Computed values

Within HSE, the H–vacancy complex (H(i)–Va(O)) in baddeleyite-type HfO2 (charge -2, spin 1/2, on the O site with 4 Hf at a mean 2.20 Å, about C1 symmetry, nucleus: Hf with 7 O at 2.05 to 2.33 Å and 1 H at 2.49 Å, 5.67 Å from the atom with the most spin) (remark: hardly checked against measurements for such a metal; the orbital term is left out, and may be large; the isotropic part lacks core polarization) is found to have an isotropic hyperfine coupling constant of ¹⁷⁷Hf of 11.6 MHz and a ¹⁷⁷Hf anisotropic hyperfine parameter b (A∥ = a + 2b) of 0.21 MHz.